monoclinic Sn4Cu2Ni (space group C2/m, no. 12), +2% [001] uniaxial strain
functional: r2SCAN
density of states within about 0.2 eV of the Fermi energy: 0.342 states/eV per atom
energy relative to the unstrained structure: 2.410 meV/atom
axial stress under uniaxial loading (tensile positive): 1.934 GPa

tetragonal PbPd7 (space group I4/mmm, no. 139)
functional: AM05
density of states within about 0.2 eV of the Fermi energy: 1.258 states/eV per atom

cubic PdPtCa2 (space group Fm-3m, no. 225)
functional: HSEsol
density of states within about 0.2 eV of the Fermi energy: 0.224 states/eV per atom
mean Fermi speed: 6.921 10⁵ m/s

trigonal Co2LaMgP2 (space group P-3m1, no. 164)
functional: PBEsol
density of states within about 0.2 eV of the Fermi energy: 0.590 states/eV per atom

orthorhombic IrSi
functional: PBEsol
density of states within about 0.2 eV of the Fermi energy: 0.425 states/eV per atom
G_Hill: 97.45 GPa
VRH Young's modulus: 257.1 GPa
ν_VRH: 0.319
isotropic aggregate V_P: 5.305 km s⁻¹
transverse elastic wave velocity in the polycrystal: 2.735 km s⁻¹

tetragonal RhYGe3 (space group I4mm, no. 107)
functional: LDA
density of states within about 0.2 eV of the Fermi energy: 0.289 states/eV per atom

CsCl-type MnNi
functional: r2SCAN-L
density of states within about 0.2 eV of the Fermi energy: 0.703 states/eV per atom
mean Fermi speed: 3.796 10⁵ m/s
spin polarization near the Fermi level: -50.46 %
largest single-site spin moment (m_max): 3.714 μ_B

Fe2Co2Al (space group R-3m)
functional: HISS
density of states within about 0.2 eV of the Fermi energy: 0.296 states/eV per atom
spin polarization near the Fermi level: -17.24 %
largest single-site spin moment (m_max): 3.249 μ_B

cubic InCuAgSc (space group F-43m, no. 216), -1% isotropic strain within the (001) plane
functional: LDA
density of states within about 0.2 eV of the Fermi energy: 0.392 states/eV per atom
mean Fermi speed: 5.913 10⁵ m/s

SrTiPt2In (space group I-4m2)
functional: WC
density of states within about 0.2 eV of the Fermi energy: 1.052 states/eV per atom

tetragonal Al2Cu2IrPtTi2 (space group P-4m2, no. 115)
functional: WC
remark: doubtful: the average over energy may be far from the value at the Fermi level itself, and can even change the other way
density of states within about 0.2 eV of the Fermi energy: 0.631 states/eV per atom

Zr2CuB2 (space group Cmmm), on the lattice of Ti2CuB2
functional: TM
density of states within about 0.2 eV of the Fermi energy: 0.423 states/eV per atom

trigonal IrRh (space group P-3m1, no. 164)
functional: LDA (VWN)+SOC
density of states within about 0.2 eV of the Fermi energy: 1.426 states/eV per atom
mean Fermi speed: 4.069 10⁵ m/s

tetragonal AlInTiHf (space group P4mm, no. 99)
functional: WC+SOC
density of states within about 0.2 eV of the Fermi energy: 0.847 states/eV per atom
mean Fermi speed: 3.147 10⁵ m/s

tetragonal Zr2ScMgN (space group P4/mmm, no. 123)
functional: MS-PBEl
density of states within about 0.2 eV of the Fermi energy: 0.458 states/eV per atom

orthorhombic AlTi2 (space group Cmcm, no. 63)
functional: HSE06
density of states within about 0.2 eV of the Fermi energy: 0.584 states/eV per atom

orthorhombic Mo5Al (space group Cmmm, no. 65)
functional: optB86b-vdW
density of states within about 0.2 eV of the Fermi energy: 0.806 states/eV per atom

Sc3NiAu2 (space group P4/mmm)
functional: PBEsol
density of states within about 0.2 eV of the Fermi energy: 0.781 states/eV per atom
intraband plasma frequency ω_p (isotropic average): 5.412 eV
basal-plane Drude plasma energy ħω_p: 5.749 eV
direction-averaged resistivity scaling figure of merit (ρ_0λ): 9.277 10⁻¹⁶ Ω m²
product of resistivity and electron mean free path in the ab plane: 8.621 10⁻¹⁶ Ω m²
c-axis resistivity scaling figure of merit (ρ_0λ): 10.94 10⁻¹⁶ Ω m²

cubic GaMn2Ti (space group Fm-3m, no. 225), +1.2% isotropic strain within the (001) plane
functional: r2SCAN+rVV10
remark: doubtful
density of states within about 0.2 eV of the Fermi energy: 0.722 states/eV per atom
mean Fermi speed: 4.065 10⁵ m/s
spin polarization near the Fermi level: -25.94 %
largest single-site spin moment (m_max): 3.233 μ_B
energy relative to the unstrained structure: 1.624 meV/atom
mean in-plane stress (negative in compression): 1.516 GPa

Mo2Pd5Ir (space group Amm2), +3.38% shear strain between [100] and [001]
functional: HSE06
density of states within about 0.2 eV of the Fermi energy: 0.486 states/eV per atom
energy relative to the unstrained structure: 4.235 meV/atom
shear stress τ: 2.752 GPa

RuSi (space group Pnma)
functional: PBEsol
density of states within about 0.2 eV of the Fermi energy: 0.657 states/eV per atom

PtRh (space group Pmmn)
functional: PBEsol
density of states within about 0.2 eV of the Fermi energy: 1.647 states/eV per atom
intraband plasma frequency ω_p (isotropic average): 7.685 eV
direction-averaged resistivity scaling figure of merit (ρ_0λ): 4.016 10⁻¹⁶ Ω m²

tetragonal RhRu (space group P4/nmm, no. 129)
functional: revTPSS
density of states within about 0.2 eV of the Fermi energy: 1.042 states/eV per atom
mean Fermi speed: 5.529 10⁵ m/s

Ta3NbMo2 (space group P4/mmm)
functional: PBEsol
density of states within about 0.2 eV of the Fermi energy: 0.931 states/eV per atom
G_Hill: 64.80 GPa
VRH Young's modulus: 177.3 GPa
c11: 347.9 GPa
c12: 163.7 GPa
c13: 166.9 GPa